Formula	Space group	System	Theory	Remark	Result
RbAu2PSe4	I222, #23	-	DD-r2SCANH+SOC	-	calculated Eg 2.68 eV
Cs2CrClBr5	I4mm	-	LAK	doubtful: it includes the strain energy of another functional's geometry	formation enthalpy -1.60 eV per atom
Ge4Se3Te	Pm, #6	+0.8% uniaxial strain along [010]	rev-vdW-DF2	-	harmonic average of the effective mass of holes over crystal directions 0.346 m_0; energy relative to the unstrained structure 0.241 meV per atom; tension-positive uniaxial stress 0.371 GPa
Au2SbSe	R-3m, #166	-	r2SCAN+SOC	doubtful: it includes the strain energy of another functional's geometry	formation enthalpy -0.02 eV per atom
CaMg3Hf4Co6	Pm	-	PBEsol	doubtful: the average over energy may be far from the value at the Fermi level itself, and can even change the other way	DOS within ~0.4 eV of EF 0.741 states/eV per atom
KInAs	C2/m, #12	on the lattice of RbInAs	HSE06	-	calculated Eg 0.75 eV
SrCuAsF	P4/nmm, #129	-	PBEsol	without LO-TO splitting	highest phonon wavenumber at q = 0 (without LO–TO splitting) 289 1/cm
Ru3Ir	P3m1, #156	-1.2% biaxial strain in the (0001) plane	PBEsol	-	atomic volume 13.3 Å³ per atom
Ba4Sr6CoPd	Pmmm, #47	-	MACE-MPA-0 (machine-learned potential)	without LO-TO splitting	highest phonon wavenumber at q = 0 (without LO–TO splitting) 137 1/cm
B2Al3InN6	P1	-	PBEsol	-	energy at which optical absorption first reaches 10 per micrometre 3.840 eV; 589 nm reflectivity 18.02 %; refractive index at a wavelength of 589 nm 2.475; extinction coefficient at 589 nm 0.000; refractive index at a wavelength of 193 nm 2.729; extinction coefficient at 193 nm 1.092
LuSF	R-3m, #166	+3.38% shear strain between [0001] and [11-20]	PBEsol	-	static εr 15.0
CaYZn2Ga2	P-3m1, #164	+2% biaxial strain in the (0001) plane	r²SCAN	-	DOS within ~0.2 eV of EF 0.363 states/eV per atom; energy relative to the unstrained structure 7.172 meV per atom; avg. in-plane stress (+ = tension) 2.707 GPa